Calculated properties

HfRhPtIn [I-4m2], (100) surface, 6.3 Å film | MACE-MPA-0 (machine-learned potential) | surface energy per unit area 1.38 J/m^2
trigonal CuAuAgIn2 [No. 156] | BLYP (remark: doubtful) | density of electronic states g(E) within roughly 0.4 eV on either side of the Fermi level 0.256 states/eV per atom
orthorhombic MgZn3SeTe3 [No. 25] | MACE-MPA-0 (machine-learned potential) | average volume per atom 29.2 Å3/atom
Ba2InGa3 [Fmmm], neutral In vacancy, 24-atom cell | r2SCAN+D3(BJ) | density of electronic states g(E) within roughly 0.4 eV on either side of the Fermi level 0.549 states/eV per atom
tetragonal LaRuIrGa2 [No. 119], (100)-oriented surface, 4.4-Å-thick slab | vdW-DF-cx (remark: doubtful: it includes the strain energy of another functional's geometry) | surface energy per unit area 1.77 J/m^2
monoclinic Pt4CoNiCu8 [No. 10] | EAM (force field) | bulk modulus 150 GPa
trigonal Zr6VSb2 [No. 157], antimony-site indium, substitution level 1/6 | PBEsol | substitutional energy 1.44 eV
monoclinic CdHgZn6Te3Se5 [No. 8] | HSEsol (remark: doubtful: it includes the strain energy of another functional's geometry) | formation energy referenced to the Cm phases of CdHgZn6Te8 and CdHgZn6Se8 25.15 meV atom⁻¹